1. monoclinic HfO2 (P21/c), Al on Hf's site next to Ta on Hf's site, charge -1, spin 1/2, about C1 symmetry, nucleus: O with 1 Ta at 2.03 Å and 2 Hf at 2.08 to 2.09 Å, 2.03 Å from the atom with the most spin: DD-PBE0 on HSE06 geometries Fermi contact hyperfine coupling a<sub>iso</sub> of ¹⁷O 2.99 MHz, ¹⁷O anisotropic HFCC A<sub>aniso</sub> (A∥ = A<sub>iso</sub> + 2A_aniso) -4.47 MHz, ¹⁷O NQCC 2.56 MHz, net unpaired spin inside the atomic Voronoi polyhedron 0.047 electrons